Br substituted for one Si atom 0.3 Å below the Si-terminated C49-TiSi$_{2}$(021) surface, a < c < b setting, Br displaced off-site
functional: BEEF-vdW on rescaled rev-vdW-DF2 geometries
remark: the same calculation in rev-vdW-DF2 missed its lab check on pure metals; the real surface would probably be partly covered by its own adatoms
substitutional formation energy E$_{f}$ (μ_Br from gaseous HBr minus 1/2 H$_{2}$, μ_Si from bulk solid Si): -0.89 eV
segregation energy E$_{seg}$ with respect to the same type of site at a depth of 5.1 Å (negative if this site is favoured): -3.96 eV